Simulation summary

At the r2SCAN+rVV10 level, AuSbS3 (P-1, No. 2) shows a theoretical density of 6.00 g/cc, a signed distance to the hull of all other phases (positive above) of 41 meV/atom and a crystal binding energy relative to isolated atoms of 3.32 eV atom⁻¹.
According to r2SCAN+D4, 2H-tungsten disulfide has a calculated band gap of the free-standing monolayer of 1.96 eV.
At the r2SCAN+U level, CoPd2ZrO6 (Cm, No. 8) shows a magnetization M of 0.00 μ_B/atom.
At the r²SCAN level, Ba4MnFeTa2O12 (P42/mmc, No. 131) shows a signed distance to the hull of all other phases (positive above) of 22 meV/atom.
According to r²SCAN, the (10-14) surface of Zr2Ti6CrMn6Fe9 (R-3m) has a surface formation energy of 2.41 J/m².
At the r²SCAN level, MnRuAs (P-62m) shows a maximum local magnetic moment of 3.90 μB, a modulus of the electron spin polarization P(E_F) of 50 % and an energetic preference for ferromagnetism over the lowest-lying alternative ordering of 37 meV per magnetic atom.
According to r2SCAN+U, Mn2AlO2F3 (Cc, No. 9) has a formation energy per atom of -2.88 eV atom⁻¹.
At the r²SCAN level, MoSi3 (Pmma, No. 51) shows a formation energy per atom of -0.23 eV atom⁻¹.
According to r2SCAN+rVV10, SnWSe5 (P63mc, No. 186) has a theoretical density of 6.50 g/cc, a signed distance to the hull of all other phases (positive above) of 232 meV/atom, a crystal binding energy relative to isolated atoms of 3.85 eV atom⁻¹ and a DOS at the Fermi level of 0.11 per eV per atom.
At the r²SCAN level, Nb2MoO6 (P21/c, No. 14) shows a maximum local magnetic moment of 0.59 μB, a saturation magnetization of 0.00 T and an energetic preference for ferromagnetism over the lowest-lying alternative ordering of -58 meV per magnetic atom.
At the r2SCAN+U level, Mg3V2O5 (R-3m) shows a theoretical density of 4.41 g/cc and a signed distance to the hull of all other phases (positive above) of -1 meV/atom.
According to r2SCAN+U+rVV10, NiSn2O5 (P21/c) has a formation energy per atom of -1.76 eV atom⁻¹.
According to r²SCAN, AgGaI4 (I-4, No. 82) has a compression modulus of 8 GPa.
At the r2SCAN+rVV10 level, ZrWTe4 (Cm, No. 8) shows a magnetization M of 0.00 μ_B/atom.
At the r2SCAN+rVV10 level, Cd6TeSe5 (Pmm2, No. 25) shows a modulus of rigidity (G) of 14 GPa and a Young's modulus (Y) of 39 GPa.
According to r²SCAN, Ga5Si (R-3m, No. 166) has a theoretical density of 4.91 g/cc, a signed distance to the hull of all other phases (positive above) of 31 meV/atom, a crystal binding energy relative to isolated atoms of 3.11 eV atom⁻¹ and a DOS at the Fermi level of 0.34 per eV per atom.
According to r²SCAN, Ti5Ge (P63/mmc, No. 194) has a formation energy per atom of -0.22 eV atom⁻¹.
At the r2SCAN+rVV10 level, Co4Pd (01-12) (R-3m, No. 166) shows an electron work function of 4.83 eV.
According to r²SCAN, Mo3BN5 (P1, No. 1) has a theoretical density of 6.22 g/cc, a signed distance to the hull of all other phases (positive above) of 63 meV/atom, a crystal binding energy relative to isolated atoms of 5.91 eV atom⁻¹ and a DOS at the Fermi level of 0.17 per eV per atom.
At the r²SCAN level, Co3Pd (P63/mmc, No. 194) shows a magnetization M of 1.50 μ_B/atom.
According to r²SCAN, MgHfIrAl (331) (F-43m, No. 216) (remark: may be polar) has a surface formation energy of 1.84 J/m².
According to r²SCAN, SrTiC (Pmmn) has a calculated bandgap energy of 0.00 eV.
At the PBEsol+DMFT at 600 K with a fixed double counting level, iron monosilicide (P21/c, No. 14) (double counting: fixed, bands: pbesol, kelvin: 600) shows a magnetic-ion contribution to the states at the poorer edge of the DMFT gap (0 if there is no gap or a wide band sets it) of 0.00 %.
According to r²SCAN, LaMoN3 (Pna21, No. 33) has a formation energy per atom of -1.09 eV atom⁻¹.